First-principles data

According to HSE06, AlGaScN3 (space group P3m1) (+5.4% shear strain between [1-100] and [11-20]) has a calculated Eg (direct) of 2.933 eV.